Simulation summary

Task: estimate the hybrid DFT (HSE06) result for oxygen vacancy near the interface of silicon (001) with SiO2 (0.0 Å into the Si from interface 1, total charge 0, reaction: Si-Si + NH3 → Si-NH2 + H-Si) (remark: one path at one site in one model; the bonds that change differ from those named; may include a change elsewhere in the stack; more than one step, with one saddle converged; not checked against measurements).
Answer: energy of the transition state relative to the neutral site alone and NH3 in the gas 1.92 eV